DFT results

| compound | symmetry | system | method | remark | energy relative to the P4mm structure [meV/atom] |
|---|---|---|---|---|---|
| orthorhombic perovskite MgGeO3 | - | - | LDA | doubtful: it includes the strain energy of another functional's geometry | -242.7 |
| SrTiO3 | Amm2, #38 | - | r2SCAN | - | 0.000 |
| AgIn | P4mm | started as Cmm2 | PET-OMAD-S (machine-learned potential) | - | 0.000 |